Within r2SCAN on HSE06 geometries, Fe on Ga's site next to Ge on Ga's site in beta-Ga2O3 (space group C2/m) (charge +1, spin 5/2, on the Ga site with 4 O at a mean 1.84 Å and the Ga site with 6 O at a mean 2.00 Å, about C1 symmetry) is found to have an integrated spin density summed over all Fe sites of 4.20 electrons, an integrated spin density summed over all Ga sites of 0.04 electrons, an integrated spin density summed over all Ge sites of 0.00 electrons and an integrated spin density summed over all O sites of 0.76 electrons.